Simulation summary

Crystal	System	Theory	Remark	Energetically favored charge state across the whole 4H-SiC bandgap [e]
a C dangling bond (backed by three Si) with added Cl near the interface of SiO2 on the polar faces of 4H-SiC	1.0 Å into the 4H-SiC from interface 2, the C face, (000-1), of 4H-SiC against SiO2	HISS	one site in one model; shallow levels aren't counted; a lower structure may be missing	0.00